Calculated properties

Sr4NiRuO8 (Cmmm) | r²SCAN+U | maximum magnetic moment on an individual atom: 1.54 μ_B | magnetic energy difference ΔE = E_other − EFM (lowest-energy other order): 3 meV per magnetic atom
MnFeO5P (C2/c, No. 15) | a test of r²SCAN+U's magnetic order (no splitting calculated) | mean altermagnetic spin-splitting energy calculated with the HSE06 hybrid functional: 0.000 eV
FeBa3N3 (P6_3/m, No. 176) | r2SCAN meta-GGA | maximum magnetic moment on an individual atom: 1.56 μ_B | saturation magnetisation μ_0M_s: 0.00 T | magnetic energy difference ΔE = E_other − EFM (lowest-energy other order): -53 meV per magnetic atom
VCr2O7 (P-1, No. 2) | r²SCAN+U | calculated smallest valence-to-conduction band separation at the same k-point: 1.94 eV
LiFe2OF5 (Cm) | PBE+U | magnetic moment: 0.0 μB/atom
NiCo2MgC (P4/mmm, No. 123) | r2SCAN meta-GGA | bulk modulus B0: 173 GPa
Bi5Y3Se12 (R3m, No. 160) | HSE06 hybrid DFT | calculated smallest valence-to-conduction band separation at the same k-point: 1.54 eV
YCo3B (Pm-3m), no spin | r2SCAN meta-GGA | G: 92 GPa | Young's modulus E: 237 GPa
ThI3Cl (P2_1/c, No. 14) | r²SCAN+rVV10 | magnetic moment: 0.0 μB/atom
RhKCs2Br6 (P2_1/c, No. 14) | DFT (PBE) | formation enthalpy: -1.2 eV per atom
NbNaO3 (R-3c, No. 167) | DFT (PBE) | formation enthalpy: -2.5 eV per atom [expt.: NbNaO3 (Pbcm): formation enthalpy = -1315.9 kJ/mol (298 K)]
CoV5Zr3 (Imma, No. 74) | r2SCAN meta-GGA (remark: the magnetic order is undecided) | magnetic moment: 0.1 μB/atom
PdP3 (Im-3, No. 204) | r2SCAN meta-GGA | bulk modulus B0: 115 GPa
Ca4TiSn3O12 (P-1) | HSE06 hybrid DFT | calculated smallest valence-to-conduction band separation at the same k-point: 5.04 eV | density: 5.23 g/cc | energy relative to the most stable decomposition products: 8 meV/atom
MgLu2O4 (Fd-3m, No. 227) | r²SCANh | formation enthalpy: -3.5 eV per atom
NbNiSe2 (Pmna, No. 53) | r²SCAN+rVV10 | formation enthalpy: -0.7 eV per atom